Computed values

Formula; System; Functional; Remark; Result
aniline adsorbed on bare α-quartz SiO2(0001), closed by siloxane bridges; coverage 0.70 per nm², intact; r2SCAN+rVV10; -; shortest non-bonded adsorbate N to surface Si distance 3.24 Å
N2H4 adsorbed on Si0.5Ge0.5(100)-(2×1), with one H on each dimer atom; coverage 0.82 per nm², intact; r2SCAN+rVV10; one random arrangement of the alloy; "shortest non-bonded adsorbate N to surface Si distance 3.33 Å; largest change in d(N–H) from the free to the adsorbed molecule 0.006 Å; largest adsorption-induced change in N-N bond length -0.002 Å"